- orthorhombic GeSiCSn (space group No. 25), external pressure of 16 GPa: WC mean density of states in a window of roughly ±0.2 eV centred on EF 0.229 states/eV per atom, average vF 8.989 10⁵ m/s
- tetragonal ScVZn2 (space group No. 123), shear strain of +3.6% between the [100] and [001] directions: PBEsol mean density of states in a window of roughly ±0.2 eV centred on EF 0.866 states/eV per atom, average vF 2.018 10⁵ m/s, spin polarisation in the vicinity of the Fermi level -14.66 %, largest local spin magnetic moment μ_spin 1.344 Bohr magnetons, ΔE vs. the undeformed cell 5.377 meV atom⁻¹, shear component of the stress tensor 3.026 GPa
- rhombohedral AgAuTcCl6 (space group No. 146): LDA mean density of states in a window of roughly ±0.2 eV centred on EF 0.844 states/eV per atom
- rhombohedral Rh3Pb2S2 (space group No. 166), +2% equibiaxial strain in (0001): PBEsol mean density of states in a window of roughly ±0.2 eV centred on EF 0.589 states/eV per atom, ΔE vs. the undeformed cell 8.766 meV atom⁻¹, mean in-plane stress σ∥ (positive = tensile) 3.522 GPa
- PtNi3GeSi3 (space group Pm), +4.5% biaxial strain in the (010) plane: WC mean density of states in a window of roughly ±0.2 eV centred on EF 0.351 states/eV per atom
- rhombohedral ScTiBiAlO6 (space group No. 146): PBEsol mean density of states in a window of roughly ±0.2 eV centred on EF 0.282 states/eV per atom, spin polarisation in the vicinity of the Fermi level 19.41 %, largest local spin magnetic moment μ_spin 0.193 Bohr magnetons
- rhombohedral TaWMo3Cu (space group No. 160): LDA mean density of states in a window of roughly ±0.2 eV centred on EF 0.709 states/eV per atom
- hexagonal Li2AgP (space group No. 194), external pressure of 1.5 GPa: LDA (VWN) mean density of states in a window of roughly ±0.2 eV centred on EF 0.074 states/eV per atom
- orthorhombic KInCu2O4 (space group No. 38): PBE mean density of states in a window of roughly ±0.2 eV centred on EF 0.354 states/eV per atom
- HfTaN2 (space group P-6m2): r2SCAN mean density of states in a window of roughly ±0.2 eV centred on EF 0.328 states/eV per atom, average vF 4.879 10⁵ m/s
- trigonal Nb2MoN3 (space group No. 164): r2SCAN mean density of states in a window of roughly ±0.2 eV centred on EF 0.510 states/eV per atom
- MnP-type NiSi, +2.4% biaxial strain in (100), no Poisson relaxation: PBE mean density of states in a window of roughly ±0.2 eV centred on EF 0.310 states/eV per atom, ΔE vs. the undeformed cell 14.96 meV atom⁻¹, mean in-plane stress σ∥ (positive = tensile) 7.896 GPa
- monoclinic PtPd3Ge4 (space group No. 6), -2% equibiaxial strain in (001): PBEsol mean density of states in a window of roughly ±0.2 eV centred on EF 0.313 states/eV per atom, ΔE vs. the undeformed cell 7.636 meV atom⁻¹, mean in-plane stress σ∥ (positive = tensile) -3.863 GPa
- orthorhombic Ag3In (space group No. 65): PBE mean density of states in a window of roughly ±0.2 eV centred on EF 0.267 states/eV per atom
- simple cubic Sn: WC mean density of states in a window of roughly ±0.2 eV centred on EF 0.554 states/eV per atom, average vF 13.37 10⁵ m/s
- orthorhombic TaNbAsP (space group No. 44): PBE (remark: doubtful: the average over energy may be far from the value at the Fermi level itself, and can even change the other way) mean density of states in a window of roughly ±0.2 eV centred on EF 0.170 states/eV per atom